First-principles data

When intermetallic RuRh$_2$Pt in I4/mmm, tetragonal is calculated with DFT-r2SCAN, the V/N is 14.0 Å3/atom. When the hafnium molybdenum silicide HfMoSi in P$\bar{6}$2m, hexagonal is calculated with PET-OMAD-S (machine-learned potential), the E$_{form}$ is -0.72 eV atom⁻¹.